1. Sc4Pt3Sn (P4/mmm), (100) surface: RPBE (remark: on the Sc2PtSn side of (100), next to Pt, Sc and Sn) energy of N2's fragments side by side in RPBE -1.35 eV
2. SbB3N3F3 (P1): r2SCAN+rVV10 density 3.37 g/cm³, energy above competing phases 23 meV/atom, cohesive energy 5.67 eV/atom
3. trigonal ZnAl2P2S (P3m1): HSE assured density-of-states mass of the holes in HSE06 1.07 mₑ
4. rhombohedral Pd2Te7 (R-3): r2SCAN+rVV10 formation energy -0.20 eV per atom
5. EuAg23MgAl7F48 (P1): r²SCAN (remark: the magnetic order is undecided) largest atomic moment 6.39 μB, magnetisation 0.07 T, size of the spin polarisation at Fermi level 73 %, lead of parallel spins over the best other order 0.0 meV per magnetic atom
6. tetragonal Sr29La2O32 (I4/mmm): HSE density 5.04 g/cm³, energy above competing phases 19 meV/atom
7. hexagonal W6Re2PtC7 (P-6m2), rich: C: r²SCAN surface energy of the lowest termination of the easiest face at the C-rich limit 1.90 J/m², work function of the lowest termination of the easiest face at the C-rich limit 5.57 eV
8. rhombohedral BaPbZr2O6 (R3): HSE theoretical least direct gap 5.06 eV
9. rhombohedral MgSc2AlO5F (R3m): HSE06+D3 theoretical least direct gap 6.16 eV, density 3.77 g/cm³, energy above competing phases 118 meV/atom
10. triclinic Mn8Sb16O33 (P1): r2SCAN+U volume 16.0 Å³ per atom
11. orthorhombic Ba4Ge3Bi (Amm2): r2SCAN+rVV10 density 5.77 g/cm³, energy above competing phases 95 meV/atom, cohesive energy 3.72 eV/atom, states at Fermi level 0.43 per eV per atom
12. cubic Ba2RhH6 (Fm-3m): r²SCAN volume 14.5 Å³ per atom